DFT results

tetragonal ZnIr3 (P4/mmm) / SCAN+rVV10 / average DOS within approximately ±0.2 eV of the Fermi level 0.587 states/eV per atom / avg. Fermi velocity v_F 5.758 10⁵ m/s
trigonal Pt2SSe2Te (P3m1) / optB88-vdW / average DOS within approximately ±0.2 eV of the Fermi level 0.297 states/eV per atom
RbGaH (R-3m), on the lattice of KGaH / WC / average DOS within approximately ±0.2 eV of the Fermi level 0.043 states/eV per atom
LuNi2Si2 (I4/mmm), +2% uniaxial strain along [100] / SOGGA / average DOS within approximately ±0.2 eV of the Fermi level 0.584 states/eV per atom / E_strained − E_unstrained 3.185 meV/atom / uniaxial normal stress (compression negative) 3.844 GPa